{"formula": "MnFe4Pt3Ni2", "sg": "C2/m", "case": "Cu substituting for Ni, 1 in 6", "xc": "AM05", "density of states within about 0.4 eV of the Fermi level [states/eV per atom]": 0.878, "spin polarisation near the Fermi level [%]": -37.48, "net spin moment of the cell [μB]": 51.47, "largest spin moment on one atom [μB]": 3.283}
{"formula": "Hf3P", "sg": "I-4", "case": "(100) surface, 10.6 Å film", "xc": "MACE-MPA-0 (machine-learned potential)", "surface energy [J/m²]": 1.9}
{"formula": "monoclinic VNi2Te3", "sg": "P2_1/m", "case": "free-standing 2D crystal, thickness of 2 layers", "xc": "r2SCAN+D3(BJ)", "density of states within about 0.2 eV of the Fermi level [states/eV per atom]": 0.562}
{"formula": "(010)-oriented orthorhombic GaAlAsSb surface", "sg": "Pmc2_1", "case": "14.4 Å thick film", "xc": "HSE06", "calculated band gap [eV]": 0.9}
{"formula": "rhombohedral Li4CuCl5", "sg": "R3m", "case": "Br(Cl) (site 5 of 5), x_Br = 20%", "xc": "PBEsol", "calculated widest gap near the Fermi level [eV]": 1.730, "calculated gap between filled and empty levels [eV]": 1.730}
{"formula": "orthorhombic HfSnS4", "sg": "Pmc2_1", "case": "free-standing 2D crystal, 1 ML", "xc": "rVV10", "remark": "doubtful: the gap is so narrow that the bands may be inverted", "mean electron mass [electron masses]": 0.34}
{"formula": "orthorhombic Li5ReN4", "sg": "Pmmn", "case": "Mo(Re), 1 out of 4", "xc": "GW (G0W0@r2SCAN)", "calculated widest gap near the Fermi level [eV]": 3.153, "calculated gap between filled and empty levels [eV]": 1.300}
{"formula": "kieserite-type H2NiSeO5", "case": "neutral V(O) (next to 2 H), simulation box of 36 atoms", "xc": "MS-B86bl", "onset of strong absorption (10 per μm) [eV]": 4.098, "reflectance at 589 nm [%]": 10.75, "refractive index at 589 nm": 1.976, "extinction coefficient at 589 nm": 0.006, "refractive index at 193 nm": 1.875, "extinction coefficient at 193 nm": 0.509}
{"formula": "tetragonal Ni8Pd2AlGa5", "sg": "I4/mmm", "xc": "PBEsol", "volume [Å³ per atom]": 12}
{"formula": "chalcopyrite ZnSnAs2", "case": "Co(Sn), 1 out of 10", "xc": "PBEsol+DMFT", "largest lasting moment of a d shell in the paramagnet [μB]": 0.531, "largest instantaneous moment of a d shell [μB]": 1.469}
{"formula": "hexagonal Hf3Ti3CoSb2", "sg": "P-62m", "xc": "PBEsol", "density of states within about 0.4 eV of the Fermi level [states/eV per atom]": 0.844, "shear modulus (Hill average) [GPa]": 69.46, "Young's modulus (Hill average) [GPa]": 177.3, "elastic constant C11 [GPa]": 231.0, "elastic constant C12 [GPa]": 106.5, "elastic constant C13 [GPa]": 81.07}
{"formula": "(100)-oriented tetragonal Sc4Zr5 surface", "sg": "I4/mmm", "case": "9.5 Å thick film", "xc": "HSE06", "work function [eV]": 3.1}
{"formula": "monoclinic SnZrNb2S8", "sg": "P2/m", "case": "neutral Sn(Nb) (site 2 of 2), relative to the pure elements, supercell of 24 atoms", "xc": "optB88-vdW", "remark": "doubtful: it includes the strain energy of another functional's geometry", "defect formation energy [eV]": 2.7}
{"formula": "orthorhombic NaLi2AsO4", "sg": "Pmn2_1", "case": "P(O) (site 2 of 3), 1 out of 16", "xc": "r2SCAN", "net spin moment of the cell [μB]": 1, "largest spin moment on one atom [μB]": 0.414}
{"formula": "monoclinic In4GaAlSb6", "sg": "C2", "xc": "MACE-MPA-0 (machine-learned potential)", "shear modulus (Hill average) [GPa]": 16.29, "Young's modulus (Hill average) [GPa]": 43.95, "Poisson's ratio (Hill average)": 0.349}
{"formula": "monoclinic Cd4HgS3Te2", "sg": "Cm", "case": "neutral V(Cd) (next to 3 S and 1 Te), simulation box of 30 atoms", "xc": "MS-PBEl", "remark": "doubtful: the moment doesn't fit the electron count, so bands are partly filled on this k-mesh", "net spin moment of the cell [μB]": 0.756, "largest spin moment on one atom [μB]": 0.063}
{"formula": "(100)-oriented orthorhombic CdHg2STe2 surface", "sg": "Imm2", "case": "8.9 Å thick film", "xc": "SCAN+rVV10", "ionization potential [eV]": 5.3}
{"formula": "rhombohedral La2PtAl3", "sg": "R-3m", "case": "Pb(Al), 1 out of 12", "xc": "SCAN", "density of states within about 0.4 eV of the Fermi level [states/eV per atom]": 0.544}
{"formula": "Cu2ZnSnS4", "sg": "I-4", "xc": "TPSS", "calculated widest gap near the Fermi level [eV]": 0.290, "calculated gap between filled and empty levels [eV]": 0.290}
{"formula": "(11-20)-oriented trigonal WCoNi2Si5 surface", "sg": "P3m1", "case": "7.5 Å thick film", "xc": "r2SCAN", "surface energy [J/m²]": 2.0}
{"formula": "tetragonal Mg2Sc3Ag", "sg": "P4/mmm", "xc": "OFR2", "calculated band gap [eV]": 0.0}
{"formula": "rhombohedral TlBiSSe", "sg": "R3m", "case": "Pb(Tl), 1 out of 7", "xc": "r2SCAN", "remark": "doubtful", "substitution energy [eV]": 0.6}
{"formula": "body-centered tetragonal In", "case": "Li(In), 1 out of 32", "xc": "HSE06", "substitution energy [eV]": -0.5}
{"formula": "(100)-oriented monoclinic Ag8In2Sn surface", "sg": "C2/m", "case": "14.3 Å thick film", "xc": "PBEsol", "surface energy [J/m²]": 1.0}
{"formula": "Zr3N", "sg": "R-3c", "case": "(11-20) surface, 14.0 Å film", "xc": "HSE06", "density of states within about 0.2 eV of the Fermi level [states/eV per atom]": 0.568}
{"formula": "Mn2CoGe", "sg": "F-43m", "case": "Si substituting for Ge, 1 in 8", "xc": "r2SCAN", "remark": "doubtful: the run may have ended in a false, metastable or unconverged electronic or spin state", "substitution energy [eV]": -0.4}
{"formula": "rhombohedral PtCoO2", "sg": "R-3m", "case": "Au(Co), 1 out of 7", "xc": "r2SCAN+rVV10", "density of states within about 0.4 eV of the Fermi level [states/eV per atom]": 0.216, "spin polarisation near the Fermi level [%]": 19.32, "net spin moment of the cell [μB]": 2.018, "largest spin moment on one atom [μB]": 0.790}
{"formula": "Cd3ZnSe4", "sg": "P-43m", "case": "neutral Zn interstitial, 32-atom cell", "xc": "r2SCAN", "largest shift of a host atom [Å]": 0.164}
{"formula": "(010)-oriented monoclinic CdZn2Se3 surface", "sg": "Cc", "case": "6.1 Å thick film", "xc": "HSE06", "calculated smallest direct gap [eV]": 2.632}
{"formula": "La3GaSi", "sg": "P21/m", "case": "(010) surface, 9.7 Å film", "xc": "MS1", "work function [eV]": 3.1}
{"formula": "(001)-oriented monoclinic TiPt2Zn2 surface", "sg": "C2/m", "case": "8.8 Å thick film", "xc": "BEEF-vdW", "remark": "doubtful: it includes the strain energy of another functional's geometry", "surface energy [J/m²]": 1.2}
{"formula": "MnAl", "sg": "P4/mmm", "case": "Ga substituting for Al, 10% Ga", "xc": "PBEsol+DMFT", "largest lasting moment of a d shell in the paramagnet [μB]": 2.291, "largest instantaneous moment of a d shell [μB]": 2.780}